DFT results

Cleavage through a sheet of Fe on Cu sites in the (111) plane of Cu (Fm-3m) (4.52 Fe per nm² or 1 per 4 primitive cells of the plane, neutral cell, cut between atomic planes 2.06 Å apart) was studied in RPBE on rescaled r2SCAN geometries (remark: the same calculation in r2SCAN missed its lab check), where its change in the relaxed work of separation per Fe atom (its segregation energy from the crystal to the new surface, negative if it embrittles) equals 0.17 eV and its relative change in the relaxed work of separation (from the pure crystal's) equals 5.1 %.